Calculated properties

tetragonal PdFeOTe (P4/nmm), -1% strain applied along the [110] axis / optB88-vdW+U / net moment: 1.03 μB/atom
monoclinic N (C2/c), +2% strain applied along the [001] axis / PET-OMAD-S+D3(BJ) (machine-learned potential) / energy relative to the unstrained cell: 0.204 meV/atom / uniaxial stress, positive in tension: 0.089 GPa
tetragonal Cu2CdGeSe4 (I-4), at the lattice parameters of Cu2ZnGeSe4 / PBEsol / lowest optical phonon at the zone centre (negative if imaginary): 39.73 cm⁻¹
tetragonal SrNiRuGe2 (I-4m2), (001) plane strained biaxially by -3% / r2SCAN / volume: 18.3 Å³/atom